We ran GGA-PBE on a Ga atom occupying an As lattice site (GaAs) in Pd5InAs in P4/mmm, tetragonal (on 1 of 4 sublattice sites) and found that its density of electronic states g(E) within roughly 0.4 eV on either side of the Fermi level is 0.266 states/eV per atom. When Sc2CuAl in Fm-3m, cubic is calculated with r²SCAN, the density of electronic states g(E) within roughly 0.4 eV on either side of the Fermi level is 0.669 states/eV per atom. When CoPtCu6 in P4/mmm, tetragonal is calculated with GGA-PBE (remark: doubtful), the density of electronic states g(E) within roughly 0.4 eV on either side of the Fermi level is 0.728 states/eV per atom and the spin polarization near E_F is -53.64 %. We ran GFN1-xTB (tight binding) on TiMoSe4 in P-6m2, hexagonal (remark: doubtful: it relaxed to a cell whose proportions differ from the given one's by over 8%) and found that its density of electronic states g(E) within roughly 0.4 eV on either side of the Fermi level is 0.632 states/eV per atom. We ran rev-vdW-DF2 on a neutral Ta-on-W antisite in TaWTe4 in P-6m2 (24-atom cell) (remark: doubtful) and found that its density of electronic states g(E) within roughly 0.4 eV on either side of the Fermi level is 0.596 states/eV per atom. We ran r²SCAN+rVV10 on SbO in Pm-3m and found that its density of electronic states g(E) within roughly 0.4 eV on either side of the Fermi level is 0.217 states/eV per atom. We ran LAK on TiMoN2 in P3m1, trigonal and found that its density of electronic states g(E) within roughly 0.4 eV on either side of the Fermi level is 0.492 states/eV per atom. When a neutral N-site vacancy (VN) in MoN in P6_3/mmc, hexagonal (calculated in a cell of 32 atoms) is calculated with LAK, the density of electronic states g(E) within roughly 0.4 eV on either side of the Fermi level is 0.412 states/eV per atom. When LuBa2Cu3O6 in P4/mmm is calculated with r²SCAN+D4, the density of electronic states g(E) within roughly 0.4 eV on either side of the Fermi level is 0.359 states/eV per atom. When lautite (CuAsS) is calculated with PBE+D3(BJ), the density of electronic states g(E) within roughly 0.4 eV on either side of the Fermi level is 0.095 states/eV per atom. When Pt2Bi3 in P6_3/mmc, hexagonal is calculated with GGA-PBEsol, the density of electronic states g(E) within roughly 0.4 eV on either side of the Fermi level is 0.496 states/eV per atom. When TaNb2WRu2 in P4mm is calculated with SCAN, the density of electronic states g(E) within roughly 0.4 eV on either side of the Fermi level is 0.833 states/eV per atom. We ran LDA on a neutral Ge vacancy (site 3 of 3) in Si2CGe in Cm (36-atom cell) and found that its density of electronic states g(E) within roughly 0.4 eV on either side of the Fermi level is 0.162 states/eV per atom. When ScVS2Se2 in P3m1, trigonal is calculated with PBE+D3(BJ), the density of electronic states g(E) within roughly 0.4 eV on either side of the Fermi level is 0.462 states/eV per atom, the spin polarization near E_F is -8.27 % and the largest on-site spin moment is 0.778 μB. When a neutral Ge vacancy (next to 1 C) in Ge3Si3C2 in R3m (32-atom cell) is calculated with GFN1-xTB (tight binding), the density of electronic states g(E) within roughly 0.4 eV on either side of the Fermi level is 0.180 states/eV per atom. When As substituting for Si (next to 5 Si and 5 W) in TaW3Si8 in Fmmm (1 in 16) is calculated with GGA-PBE, the density of electronic states g(E) within roughly 0.4 eV on either side of the Fermi level is 0.221 states/eV per atom.